Simulation summary

We ran r2SCAN on interstitial C at the 52.2° Σ75 asymmetric GB in bcc Mo with (3 4̄ 0)/(2 1̄1 10) planes (position 57 in the MLIP stability order of 140 sites (most stable = 1), coverage of 0.67 solute atoms per nm²) (remark: not checked against measurements) and found that its ΔE_seg (reference: solute at its most stable site in bulk Mo, negative = favourable) is -1.15 eV.